Nb$_{2}$CN [R-3m]
functional: r2SCAN meta-GGA
average volume per atom: 11.1 A^3/atom